Crystal; Symmetry; System; Method; Remark; Result
tetragonal BaTiO3; P4mm; Sr on Ti's site; DD-RSH-CAM; the perfect host is probably unstable at 0 K; "shortest Sr–O bond length, q = 0 2.28 Å; off-center distance of the Sr dopant, charge state 0 0.21 Å; shortest Sr–O bond length, q = -2 2.27 Å; off-center distance of the Sr dopant, charge state -2 0.08 Å"
ordered Hf0.5Zr0.5O2; P-1; Sr(Zr), an ordered alloy; r2SCAN meta-GGA; -; "shortest Sr–O bond length, q = 0 2.28 Å; off-center distance of the Sr dopant, charge state 0 0.19 Å; shortest Sr–O bond length, q = -1 2.28 Å; off-center distance of the Sr dopant, charge state -1 0.16 Å"